Simulation summary

orthorhombic Ga3AlAs4 in Pmm2, Vac_Ga^0 center (site 2 of 2), 32-atom supercell by GGA-PBEsol => average outward displacement of the defect's nearest neighbors -0.262 Å, maximum host-atom displacement 0.264 Å
trigonal HfNbN2 in P3m1, Vac_Nb^0 center, 36-atom supercell by GGA-PBEsol => average outward displacement of the defect's nearest neighbors 0.103 Å, maximum host-atom displacement 0.120 Å